r²SCAN+rVV10//rev-vdW-DF2 gives CH3OH* dissociation to CH2OH* + H* on Cl/Mo(110) with 5.3 Cl atoms/nm² (lateral cell area: 1.12 nm²) (remark: the same calculation in rev-vdW-DF2 missed its lab check on clean surfaces' barriers; the barrier may be too high, as the path starts above the reactants' lowest state; any barrier to entering the layer is left out) a transition-state energy referenced to the vapor-phase reactant of 0.23 eV. ωB97M-V//ωB97X-D3(BJ) predicts that the gas-phase dissociative ionization e⁻ + RhCp(vtms)(CO) → RhCp(CO)⁺ + SiMe3(vinyl) + 2 e⁻ (vtms: vinyltrimethylsilane) (remark: not checked against measurements) has a thermochemical onset at 0 K of 8.71 eV. DD-r²SCAN gives the W–Sc complex (W_{Hf}–Sc_{Hf}) in monoclinic hafnium oxide (energetically preferred configuration in each charge state) (remark: not checked against measurements) a relaxation volume ΔV_rel of the 0 charge state of -4.3 Å3. rev-vdW-DF2 gives gaseous Mn(C17H29)(C13H23) (C17H29 has SMILES CC(C)(C)c1cc(C(C)(C)C)[c-](C(C)(C)C)c1, C13H23 has SMILES C=C(C=C([CH2-])C(C)(C)C)C(C)(C)C) (from the crystal structure (P21/c, Z = 4, primitive cell)) a total dipole moment of 0.66 D and a d_avg(Mn–C) of 2.288 Å. r²SCAN+rVV10 gives anatase TiO2 co-doped with 2 La and 1 W on Ti sites per 8 formula units (minimum-energy configuration among those examined, symmetry P1, at zero applied stress) (remark: not checked against measurements; the anatase cell is probably only metastable; the anatase cell is partly reconstructed; another form of the cell is lower in this method) a Ti weight at the conduction band minimum (CBM) of 0.43, a W weight at the conduction band minimum (CBM) of 0.40 and an O weight at the conduction band minimum (CBM) of 0.17. RPBE predicts that barium fluoride (BaF2) in Fm-3m, No. 225 (fluorite structure, (001)[100] shear, other stress components relaxed) has a τ_true at shear strain γ = 1.4% of 0.28 GPa, a τ_true at shear strain γ = 3.5% of 0.68 GPa, a τ_true at shear strain γ = 7% of 1.35 GPa, a τ_true at shear strain γ = 10.5% of 2.02 GPa, a τ_true at shear strain γ = 14% of 2.66 GPa and a τ_true at shear strain γ = 17.5% of 3.26 GPa. HISS predicts that a •N=Si2 center near the interface of Si3N4 on Si(001) (1.6 Å into the amorphous Si3N4 from interface 1, total charge +1, reaction: N-H → bare N + H in a nearby bond) (remark: one path at one site in one model; the bonds that change differ from those named; a carrier stays in the bands, so the reacting atoms have another charge; not checked against measurements) has a forward barrier height of 2.65 eV. r²SCAN on r²SCAN+rVV10 geometries predicts that a surface W atom (bonded to 10 W, and to Si and I of the adsorbate; 0.1 Å above the adsorbate-free surface's top heavy atom; one of 2 alike) beside reacted SiI4 (split into Si (on W) and 4 × I (on W)) on bare (110)-oriented tungsten surface (adsorption density 0.88 nm⁻²) (remark: other products may be lower) has a ground-state QTAIM charge of W of 0.05 e, a Bader charge on core-ionised W, counting the hole's positive charge of -0.59 e and an initial-state ΔBE(W 4f7/2) range across like atoms (max − min) of 0.21 eV. r²SCAN+rVV10 predicts that the reaction O-H* + InCp → O-In* + CpH (first ligand exchange) on hydroxylated wz-ZnO(0001) with 5.6 bridging OH per nm² (lateral cell area of 1.08 nm²) (remark: not checked against measurements; the polar slab has an unscreened field) has an E(separated products) − E(separated reactants) of 0.03 eV, an energy of reaction from isolated reactants to adsorbed products, before any product desorbs of -0.49 eV and an energy cost of desorbing the gaseous product from the surface of 0.52 eV. RPBE on r²SCAN geometries gives a recoiling Te atom in Sb2Te3 (tetradymite structure, bonded to 3 Sb, 140-atom cell at 0 K, at r2SCAN+rVV10's lattice, kicked along [0.09 0.91 -1 0.08], 16° from pointing at a bonded neighbour, on a line that passes 0.8 Å from the Sb atom 2.9 Å ahead, one trajectory after a recoil of 17.2 eV) (remark: not checked against measurements) an E_stored (relaxed defect configuration) of 1.13 eV. r²SCAN molecular dynamics predicts that one impact of a neutral 35 eV Ar atom on Si(100)-(2×1):F with one F per dimer Si atom (normal-incidence trajectory aimed 0.1 Å off the highest atom (F), 0.11 Å from F at height 1.5 Å above the top and 0.60 Å from top-level Si, slab at 0 K) (remark: not checked against measurements; one trajectory, not a mean) has a reflected Ar kinetic energy of 0.39 eV, an E_out/E_in for reflected Ar of 1.1 %, an angle between the outgoing direction of the reflected Ar and the surface normal of 29 deg and a deflection angle of the reflected Ar from its incoming direction of 151 deg. harmonic transition-state theory on rev-vdW-DF2 gives the reaction SiH2Cl2* → SiHCl2* + H* on Co/Si-terminated CoSi(100) precovered with 3.4 CH2CHCH2 per nm² (1.17 nm² cell) (remark: this method missed its lab check on clean surfaces' barriers; the layer rearranges into a higher form than its reference, and a lower one may exist) a log10 of the reverse reaction rate per site in s⁻¹ at unit coverages and 300 °C of 11.2 and a log₁₀ of the reaction probability per gas-surface collision at 300 °C, without blocking by the layer of 0.0. r²SCAN+rVV10 predicts that diamond(100)-(2×1), with one H on each dimer atom, after replacing 15.8 H per nm² by F (A = 1.01 nm² per surface cell) has a mean net atomic charge (Bader) before modification, surface C that gains 1 added F neighbours of 0.01 e, a mean Bader charge of surface C bonded to 1 added F, after modification of 0.65 e, an initial mean bond distance to back-bonded C neighbours, intact bonds, for surface C that takes up 1 added F of 1.566 Å and an average length of the unbroken C–C back bonds after surface modification, for surface C atoms with 1 added F attached of 1.566 Å. r2SCAN predicts that the La–C complex (La_{Zr}–C_{O}) in ordered Hf0.5Zr0.5O2 in Pc, No. 7 (polar orthorhombic polymorph, (001) planes occupied alternately by hafnium and zirconium, defect of net charge -1 at the oxygen position 2.13 to 2.25 Å from 2 Hf and 2.13 to 2.26 Å from 2 Zr) has a Q_Hf (Bader, single atom at r = 4.9 Å from the defect centre) of 2.65 e. HISS predicts that interstitial H near the interface of SiO2 on Si(111) (3.4 Å into the amorphous SiO2 from interface 1, bonded to 1 O at charge +1, bonded to 1 Si at charge -1) (remark: one site in one model; shallow levels aren't counted) has a q for all E_F within the Si band gap of 1 e. PBEsol gives vacancy-mediated Sn diffusion on the Au sublattice in gold (Au) in Fm-3m, No. 225 (path: the lowest for long-range travel) a migration energy of 0.70 eV. r²SCAN+rVV10 gives In-doped polar orthorhombic HfO2 (Pca2₁) with In on 6.25% of cation sites and charge-compensating vacancies on 1.56% of O sites ((001) film, -2% biaxial strain, Hf30In2O63 SQS cell, homogeneous polarization switching via Pbcm with O crossing the cation planes) a V_TS per cation of 32.30 Å3 and a calculated E_gap (at the transition state) of 3.8 eV. LAK on r²SCAN geometries gives Zn2SnO4 (P4122) with substitutional Sb_Zn on 3.12% of Zn sites, 7.7×10²⁰ /cm³ (neutral dopants periodically arranged on sites of symmetry 2 with 4-fold oxygen coordination, undoped lattice constants from r2SCAN, SOC omitted) (remark: the same calculation in HSE06 missed its lab check) an absorption-edge blueshift of the pristine host in the rigid-band approximation (RBA) at equivalent electron doping of 0.942 eV, a m*_opt (undoped host, rigid bands, same electron concentration) of 0.400 m_e and an unscreened plasma energy E_p for an equal density of conduction electrons in the frozen band structure of the undoped crystal of 1.63 eV. DD-r²SCAN predicts that Mg on Ga's site next to a vacancy of Ga in beta-Ga2O3 in C2/m (on the Ga site with 4 O neighbours at a mean 1.84 Å and the Ga site with 6 O neighbours at a mean 2.00 Å, net spin 1 μB at charge +1 and 2 μB at charge 0, in a metastable form at charge +1 and 0) (remark: the same atoms are lower as another defect; may be a broken-symmetry spin state; one charge is never the lowest (negative U); the pair isn't bound at some charges) has a configuration-coordinate difference ΔQ between the q = +1 and q = 0 equilibrium geometries of 2.46 amu^½ Å and a peak atomic displacement for the +1/0 charge-state pair of 0.14 Å. rev-vdW-DF2 predicts that the band of the bend of OH bonded to Ga and In (the higher in wavenumber of 2 such; one mode per cell) at the reacting site before the step O-H* + Si2Cl6 → O-Si(SiCl3)Cl2* + HCl (SiCl3 = trichlorosilyl) on a-InGaZnO4 terminated by OH at an areal density of 6.9 nm⁻² (A_cell = 1.2 nm²) (remark: such values missed their lab check in r2SCAN+rVV10; one small patch, and a learned potential made the glass) has a wave number (harmonic) of 918 cm-1. HSE06 ΔSCF on r²SCAN geometries gives the F–B complex (F_{O}–B_{Si}) in zircon-type hafnium silicate (charge 0, atom: B with 3 O at 1.39 to 1.40 Å, part of the defect) (remark: such values missed their lab check, which had only other elements) a ΔE_B(B 1s) relative to B_Si (q = -1) of 0.49 eV. RPBE//rev-vdW-DF2 gives the reaction Ir(C2H4)2(acac)(g) + 7 H2O(g) → Ir(s) + 9 CO(g) + 29/2 H2(g) (acac: acetylacetonate) (remark: this method missed its lab check, putting depositions too far uphill) a ZPE-uncorrected reaction energy (electronic energies only) of 12.79 eV, a reaction free energy at 200 °C with each gas at 1 bar of -0.17 eV, a reaction free energy at 300 °C with each gas at 1 bar of -2.21 eV and a reaction free energy at 400 °C with each gas at 1 bar of -4.27 eV. rev-vdW-DF2 predicts that the band of the Si-O stretch of O bonded to Hf and Si (mixed with the C-C stretch of CH3 bonded to C; the higher in wavenumber of 2 such; 2 modes per cell) at the reacting site after the step O-H* + (O)2Hf(NEtMe)2* → (O)3Hf(NEtMe)* + HNEtMe (earlier: Hf(NEtMe)4 binds at O-H and loses NEtMe as HNEtMe, then the grafted group loses NEtMe as HNEtMe to another O-H) on amorphous SiO2 with 4.1 OH per nm² (1.5 nm² cell) (remark: such values missed their lab check in r2SCAN+rVV10; one small patch, and a learned potential made the glass; the product may have lower forms) has an intensity-weighted average harmonic wavenumber of 1050 cm-1. DD-RSH-CAM predicts that a P-for-O substitution (P_{O}) in alpha-quartz germanium dioxide (remark: this method missed its lab check) has a most positive stable charge state of 7 e. r²SCAN on r²SCAN+rVV10 geometries gives intact adsorbed AlMe3 on hydroxylated anatase TiO2(001) surface (4.7 terminal OH/nm²) (adsorption density 0.78 nm⁻²) (remark: the real surface's full reconstruction is left out; at best metastable, as a reacted form is lower) a vacuum-level shift upon adsorption (vs. the adsorbate-free surface) of 0.28 eV. G0W0@ωB97X-D3(BJ)//ωB97X-D3(BJ) predicts that gaseous GaCl2(NiPr2) (name: dichloro(diisopropylamido)gallium) (remark: not checked against measurements) has an ionization energy of occupied level 2, counted from the highest, degenerate levels grouped of 11.1 eV, an ionization energy of occupied level 3, counted from the highest, degenerate levels grouped of 11.5 eV, an ionization energy of occupied level 4, counted from the highest, degenerate levels grouped of 11.7 eV, an ionization energy of occupied level 5, counted from the highest, degenerate levels grouped of 11.9 eV, an ionization energy of occupied level 6, counted from the highest, degenerate levels grouped of 12.2 eV and an ionization energy of occupied level 7, counted from the highest, degenerate levels grouped of 12.4 eV. r2SCAN gives a Ga atom (bonded to 4 O at 1.81 to 1.90 Å) (the higher in coupling of 2 such) in amorphous GaZnO_x (Ga/Zn = 1/1) (defect-free, melt-quenched sample 4) (remark: such values missed their lab check; a learned potential made the glass) a ⁷¹Ga quadrupole coupling C_Q (eQV_zz/h) of 19.1 MHz and an asymmetry η_Q of the quadrupole coupling tensor of 0.77. HSE06 gives Hf_In near the a-HfO2/a-In2O3 interface (layer: amorphous In2O3, distance from interface 1: 3.0 Å, bonded atoms: 6 O) (remark: one site in one model; a metastable level; the glass itself may hold the carrier; includes a wider rearrangement of the stack; involves a charge at which the stack's own anions bond to each other; not converged with the cell's size; includes rebonding) a configuration-coordinate difference ΔQ between the +3 and +2 charge states of 24.0 amu^½ Å. PBE0-D3(BJ)//ωB97X-D3(BJ) predicts that the gas-phase dissociation ScEt2(OH) → ScEt2 + OH (remark: not checked against measurements) has a BDE(0 K) of 5.49 eV. r²SCAN ΔSCF gives an O atom (neighbours Ga at 1.85 Å (which has 4 O), Ga at 1.89 Å (4 O), Ga at 1.98 Å (5 O), In at 2.49 Å (6 O); 2.43 Å from the defect) at an O vacancy (charge +2; the missing O was bonded to 1 In, 2 Ga and 1 Zn; nearest metals In at 2.0 Å, Ga at 2.3 Å, Zn at 2.4 Å, Ga at 2.4 Å and In at 2.7 Å) in amorphous InGaZnO_x (In/Ga/Zn molar ratio 1/3/2) (remark: not checked against measurements; a learned potential made the glass; includes a lasting rearrangement of the glass; without the cell's charged background, about 0.2 eV higher per unit of positive charge) an O 1s core-level shift (CLS) from the mean O binding energy in the pristine film of 0.82 eV. G0W0@ωB97X-D3(BJ)//ωB97X-D3(BJ) predicts that gaseous PhCN (name: benzonitrile) has an ionization energy of occupied level 7, counted from the highest, degenerate levels grouped of 13.6 eV, an ionization energy of occupied level 8, counted from the highest, degenerate levels grouped of 13.9 eV, an ionization energy of occupied level 9, counted from the highest, degenerate levels grouped of 15.3 eV, an ionization energy of occupied level 10, counted from the highest, degenerate levels grouped of 15.7 eV, an ionization energy of occupied level 11, counted from the highest, degenerate levels grouped of 16.1 eV and an ionization energy of occupied level 12, counted from the highest, degenerate levels grouped of 17.1 eV. r²SCAN+rVV10//rev-vdW-DF2 predicts that the reaction H2* → 2 H* on Ni-terminated δ-Ni2Si(100) (axes b < a < c) precovered with 5.7 Cl per nm² (lateral cell area: 1.05 nm²) (remark: the same calculation in rev-vdW-DF2 missed its lab check on clean surfaces' barriers; the barrier may be too high, as the path starts above the reactants' lowest state) has a forward barrier E_a,fwd, referenced to the adsorbed reactant of 0.44 eV, a reverse activation barrier from the separately adsorbed products of 0.48 eV, a transition-state energy referenced to the vapor-phase reactant of -0.30 eV and a ΔE_TS relative to the clean surface (gas-phase reference for both) of 0.01 eV.